According to HSE06, YB6 (No. 221) (under biaxial strain of +2% in the (110) plane, other dimensions fixed) has a computed band-gap energy of 0.00 eV.
According to vdW-DF3-opt2, RuAl3 (No. 194) (biaxially strained by +1% in the (11-20) plane) has a density of states within about 0.2 eV of the Fermi energy of 0.255 states/eV per atom.
At the LDA level, RbSrSb (P63/mmc) shows a softest optical mode frequency at q = 0 (negative if unstable) of 66.76 cm-1.
At the SOGGA11 level, SrOsFeO6 (No. 162) (remark: not the ground state) shows a magnetic moment per atom of 0.31 μB per atom.
According to SOGGA, ordered TaW0.5Mo0.5Se4 (No. 187) ([11-20] axis strained by +1.6%, remaining dimensions unchanged) has a density of states within about 0.4 eV of the Fermi energy of 0.369 states/eV per atom.
At the SevenNet-0 (machine-learned potential) level, FeCoAl (No. 107) (remark: doubtful: it relaxed to a cell whose proportions differ from the given one's by over 8%; without LO-TO splitting) shows a highest optical phonon frequency at Γ of 337 cm-1.
At the PBEsol+DMFT level, delafossite PdCoO2 (uniaxially strained by -2% along [0001]) shows a largest long-lived d-shell local moment in the paramagnetic state of 0.051 Bohr magnetons, an instantaneous d-shell moment (maximum over sites) of 1.030 Bohr magnetons and a quasiparticle mass renormalisation of 1.210.
According to rSCAN, Ba2WAlO6 (No. 225) has a mean atomic volume of 12.4 Å^3/atom.